Computed values

compound	symmetry	functional	mean atomic volume [Å^3/atom]
ordered Cd0.5Zn0.5S	#8	PBEsol	21.8